Calculated properties

[r2SCAN meta-GGA] MnCu5 (Cmmm): lowest zone-center optical phonon frequency (negative if imaginary) = 153.3 1/cm
[optB88-vdW] TaAs2 (P6_422): lowest zone-center optical phonon frequency (negative if imaginary) = 40.98 1/cm
[rev-vdW-DF2] rhombohedral graphite (C), -1.6% biaxial strain in the (0001) plane: lowest zone-center optical phonon frequency (negative if imaginary) = 848.3 1/cm
[rVV10] TiAs2O6F2 (P-3m1), on the lattice of HfAs2O6F2: lowest zone-center optical phonon frequency (negative if imaginary) = 30.07 1/cm
[r2SCAN meta-GGA] AsGa2Al2N5 (R3m), on the lattice of InGa2Al2N5: lowest zone-center optical phonon frequency (negative if imaginary) = -86.12 1/cm
[r2SCAN meta-GGA] B4PSb3 (R3m): lowest zone-center optical phonon frequency (negative if imaginary) = 80.13 1/cm
[MACE-MPA-0 (machine-learned potential)] Cu2CdGeSe3Te (Cm), -0.5% uniaxial strain along [010]: lowest zone-center optical phonon frequency (negative if imaginary) = 45.96 1/cm
[PET-MAD-S 1.6 (machine-learned potential)] α′-Ag3In, +1.12% shear strain between [001] and [110]: lowest zone-center optical phonon frequency (negative if imaginary) = 91.97 1/cm